[r²SCAN] Ca2ErCu3 (space group Amm2) (remark: 4f moments left out): net magnetic moment = 0.00 μB/atom
[r²SCAN+rVV10] Pt3CaB (space group Pm-3m, No. 221): net magnetic moment = 0.00 μB/atom
[r²SCAN] W3TaB4 (space group Amm2, No. 38): net magnetic moment = 0.00 μB/atom
[r²SCAN] Mg2Ga (space group P-62c): net magnetic moment = 0.00 μB/atom
[r²SCAN] BaLa3Pr2Ni6 (space group P21/m) (remark: 4f moments left out): net magnetic moment = 0.00 μB/atom
[r²SCAN] BeB2O4 (space group I-42d, No. 122): net magnetic moment = 0.00 μB/atom
[r²SCAN] LaNi4Cd (space group Pmma) (remark: the magnetic order is undecided): net magnetic moment = 0.00 μB/atom
[r²SCAN] Gd5P7 (space group C2/m, No. 12) (remark: the magnetic order is undecided): net magnetic moment = 0.00 μB/atom